{"compound": "Si(100)-(2×1), with one H on each dimer atom", "system": "band of the Si-H stretch of SiH bonded to three Si (4 modes per cell) at the reacting site before the step Si-H* + Hf(OMe)4 → Si-Hf(OMe)3* + MeOH, 1.2 nm² cell", "method": "rev-vdW-DF2", "remark": "not checked against measurements", "out-of-plane IR intensity per cell [km/mol]": 69}
{"compound": "α-cristobalite SiO2(101) with 4.9 single silanols per nm²", "system": "band of the O-H stretch of hydrogen-bonded OH bonded to Si (the lower in wavenumber of 2 such; one mode per cell) at the reacting site after the step O-H* + SiMe3(OMe) → O-SiMe2(OMe)* + CH4, 1.6 nm² cell", "method": "rev-vdW-DF2", "remark": "not checked against measurements; the product may have lower forms", "out-of-plane IR intensity per cell [km/mol]": 190}
{"compound": "(0001)-oriented β-Si3N4 with 6.0 NH2 and 6.0 NH surface species per nm²", "system": "band of the N-H stretch of hydrogen-bonded NH bonded to two Si (one mode per cell) at the reacting site after the step Ru(chd)(CO)3 → Ru(chd)(CO)2* + CO (chd = 1,3-cyclohexadiene), simulation cell of 1.5 nm²", "method": "r²SCAN+rVV10", "remark": "not checked against measurements; the product may have lower forms", "out-of-plane IR intensity per cell [km/mol]": 8.1}
{"compound": "hydroxyl-terminated α-Al2O3(0001) (15.3 μ-OH/nm²)", "system": "band of the Al-O stretch of OH bonded to two Al and Hf (the higher in wavenumber of 2 such; one mode per cell) at the reacting site before the step O-H* + (O)2HfCl2* → (O)3HfCl* + HCl (earlier: HfCl4 binds at O-H and loses Cl as HCl, then the grafted group loses Cl as HCl to another O-H), simulation cell of 1.4 nm²", "method": "rev-vdW-DF2", "remark": "not checked against measurements; less sure, as it couples to atoms that were held", "out-of-plane IR intensity per cell [km/mol]": 24}
{"compound": "hydroxylated wurtzite ZnO(10-10), with 3.0 terminal OH, 3.0 bridging OH and 3.0 H2O per nm²", "system": "band of the Zn-O stretch of OH2 bonded to Zn (mixed with the antisymmetric Zn-O stretch of OH bonded to three Zn; 4 modes per cell), 1.3 nm² cell", "method": "r²SCAN+rVV10", "remark": "not checked against measurements", "out-of-plane IR intensity per cell [km/mol]": 24}
{"compound": "Ir(111), with a quarter layer of O in fcc hollows (2×2)", "system": "band of the rock of CH3 bonded to Pt (mixed with the bend of CH bonded to two C and Pt; 6 modes per cell) at the reacting site after the step Pt(MeCp)Me3 → C9H15Pt* + H* (Pt(MeCp)Me3 dissociates at a C-H bond of the ring's methyl), 1.0 nm² cell", "method": "rev-vdW-DF2", "remark": "not checked against measurements; the product may have lower forms", "out-of-plane IR intensity per cell [km/mol]": 12}
{"compound": "hexagonal La2O3(0001) hydroxylated to 10.0 OH groups per nm²", "system": "band of the bend of OH bonded to three La (mixed with the antisymmetric La-O stretch of OH bonded to three La; the 5th highest in wavenumber of 6 such; 6 modes per cell), simulation cell of 1.2 nm²", "method": "r²SCAN+rVV10", "remark": "not checked against measurements; one of several forms of this termination", "out-of-plane IR intensity per cell [km/mol]": 20}
{"compound": "hydroxyl-terminated monoclinic HfO2(-111) with 2.3 terminal and 2.3 bridged OH per nm²", "system": "band of the Ru-C stretch of CH bonded to two C and Ru (mixed with the antisymmetric Hf-O stretch of O bonded to three Hf and Ru; symmetric Hf-O stretch of O bonded to two Hf and Ru; one mode per cell) at the reacting site after the step O-H* + RuCp2 → O-Ru(C5H5)* + CpH, simulation cell of 1.3 nm²", "method": "PBEsol", "remark": "not checked against measurements; the product may have lower forms; less sure, as it couples to atoms that were held", "out-of-plane IR intensity per cell [km/mol]": 0.6}
{"compound": "bare Ru(0001)", "system": "band of the antisymmetric C-H stretch of CH3 bonded to N (the lower in wavenumber of 2 such; 4 modes per cell) at the reacting site after the step Hf(NMe2)4 → Hf(NMe2)3* + NMe2*, 1.0 nm² cell", "method": "r²SCAN+rVV10", "remark": "not checked against measurements; the product may have lower forms", "out-of-plane IR intensity per cell [km/mol]": 29}
{"compound": "bare InP(110)", "system": "band of the In-N stretch of N bonded to two C and In (mixed with the skeletal bend at N bonded to two C and In; one mode per cell) at the reacting site after the step SiMe3(NMe2) → SiMe3* + NMe2*, 1.5 nm² cell", "method": "r²SCAN+rVV10", "remark": "not checked against measurements; the product may have lower forms", "out-of-plane IR intensity per cell [km/mol]": 2.2}
{"compound": "Mo(110) (clean)", "system": "band of the C-H stretch of CH2 bonded to C and two Mo (the higher in wavenumber of 2 such; one mode per cell) at the reacting site after the step Et* → CH2=CH2* + H* (earlier: Et is adsorbed alone), simulation cell of 1.1 nm²", "method": "rev-vdW-DF2", "remark": "not checked against measurements; the product may have lower forms", "out-of-plane IR intensity per cell [km/mol]": 1.2}
{"compound": "fluorinated monoclinic ZrO2(-111), with 18.0 F per nm²", "system": "band of the Zr-F stretch of F bonded to two Zr (mixed with the antisymmetric Zr-F stretch of F bonded to three Zr; the lower in wavenumber of 2 such; 3 modes per cell), 1.3 nm² cell", "method": "r²SCAN+rVV10", "remark": "not checked against measurements; less sure, as it couples to atoms that were held", "out-of-plane IR intensity per cell [km/mol]": 3.0}
{"compound": "Al(111) (clean)", "system": "band of the skeletal bend at C bonded to Mo and O (mixed with the skeletal bend at Mo bonded to three Al and five C; the 2nd highest in wavenumber of 4 such; 4 modes per cell) at the reacting site after the step Mo(CO)6 → Mo(CO)5* + CO*, simulation cell of 1.1 nm²", "method": "r²SCAN+rVV10", "remark": "not checked against measurements; the product may have lower forms", "out-of-plane IR intensity per cell [km/mol]": 0.0}
{"compound": "GaN(10-10) fully covered with Ga–NH2 and N–H groups (one adsorbate per top-layer Ga or N)", "system": "band of the bend of NH bonded to Ga and Hf (one mode per cell) at the reacting site after the step N-H* + HfCl4 → N-HfCl3* + HCl, simulation cell of 1.0 nm²", "method": "rev-vdW-DF2", "remark": "not checked against measurements; the product may have lower forms", "out-of-plane IR intensity per cell [km/mol]": 29}
{"compound": "AlN(10-10) fully covered with Al–OH and N–H groups (one adsorbate per top-layer Al or N)", "system": "band of the Al-O stretch of OH bonded to Al (2 modes per cell) at the reacting site after the step O-H* + HfCl4 → O-HfCl3* + HCl, simulation cell of 0.9 nm²", "method": "PBEsol", "remark": "not checked against measurements; the product may have lower forms", "out-of-plane IR intensity per cell [km/mol]": 13}
{"compound": "MgO(111) with a bridging OH density of 13.1 nm⁻²", "system": "band of the symmetric N-C stretch of CH3 bonded to N (3 modes per cell) at the reacting site after the step O-H* + Hf(NMe2)4 → O-Hf(NMe2)3* + HNMe2, simulation cell of 0.9 nm²", "method": "PBEsol", "remark": "not checked against measurements; the product may have lower forms", "out-of-plane IR intensity per cell [km/mol]": 26}
{"compound": "amorphous InGaZnO4 with 6.9 OH per nm²", "system": "band of the Ga-O stretch of O bonded to Ga and Si (mixed with the antisymmetric Si-O stretch of O bonded to Ga and Si; the higher in wavenumber of 2 such; one mode per cell) at the reacting site after the step O-H* + O-SiMe2(NMe2)* → (O)2SiMe2* + HNMe2 (earlier: SiMe2(NMe2)2 binds at O-H and loses NMe2 as HNMe2), 1.2 nm² cell", "method": "PBEsol", "remark": "not checked against measurements; one small patch, and a learned potential made the glass; the product may have lower forms; rough, from few k-points", "IR intensity per cell summed over both in-plane directions [km/mol]": 15}
{"compound": "bare Co(0001)", "system": "band of the antisymmetric deformation of CH3 bonded to C (2 modes per cell) at the reacting site after the step EtSH → SEt* + H* (EtSH dissociates at a bond to H), 0.8 nm² cell", "method": "rev-vdW-DF2", "remark": "not checked against measurements; the product may have lower forms", "out-of-plane IR intensity per cell [km/mol]": 2.9}
{"compound": "Rh(111) (clean)", "system": "band of the Al-Cl stretch of Cl bonded to Al and Rh (one mode per cell) at the reacting site after the step AlCl3 → AlCl2* + Cl*, simulation cell of 1.0 nm²", "method": "rev-vdW-DF2", "remark": "not checked against measurements; the product may have lower forms", "out-of-plane IR intensity per cell [km/mol]": 6.5}
{"compound": "clean p(2×2)-reconstructed Ge(100) surface with asymmetric dimers", "system": "band of the wag of CH2 bonded to C and N (mixed with the umbrella of CH3 bonded to C; 4 modes per cell) at the reacting site after the step Hf(NEtMe)4 → Hf(NEtMe)3* + NEtMe*, simulation cell of 1.3 nm²", "method": "PBEsol", "remark": "not checked against measurements; another conformer than in r2SCAN+rVV10; the product may have lower forms; rough, from few k-points", "IR intensity per cell summed over both in-plane directions [km/mol]": 18}
{"compound": "GaAs(110), with one OH on each top Ga and one H on each top As", "system": "band of the Ga-O stretch of OH bonded to Ga (6 modes per cell), 1.4 nm² cell", "method": "rev-vdW-DF2", "remark": "not checked against measurements", "out-of-plane IR intensity per cell [km/mol]": 91}